Y2Au2Zn3 (space group C2/m) by r2SCAN meta-GGA → ⟨V_Bader⟩(Y) 15.8 Å³, ⟨V_Bader⟩(Au) 27.3 Å³, ⟨V_Bader⟩(Zn) 16.9 Å³
Mn2CaSrO6 (space group Cmmm, no. 65) by r2SCAN+U → ⟨V_Bader⟩(Sr) 14.2 Å³, ⟨V_Bader⟩(Ca) 11.4 Å³, ⟨V_Bader⟩(Mn) 6.5 Å³, ⟨V_Bader⟩(O) 11.4 Å³